Sr2Au7Zn12 (P-6)
functional: r²SCAN
mean atoms-in-molecules (AIM) basin volume for Sr: 18.5 Å^3
mean atoms-in-molecules (AIM) basin volume for Au: 24.3 Å^3
mean atoms-in-molecules (AIM) basin volume for Zn: 14.2 Å^3